Simulation summary

With B3LYP-D4/C-PCM with no outer waters, we obtain for the [Rh(C<sub>6</sub>H<sub>5</sub>N<sub>3</sub>)(OH)(H<sub>2</sub>O)<sub>4</sub>]2+ cation in aqueous media (octahedral, singlet, ligand bound by 1 ring N, protonated at ring N; ligand, in any protonation state: benzotriazole) a r(Rh–N_ring) of 1.997 Å, a r(Rh-OH) of 1.966 Å, a shortest Rh–O<sub>w</sub> bond distance of 2.051 Å and a longest Rh–water bond distance of 2.131 Å.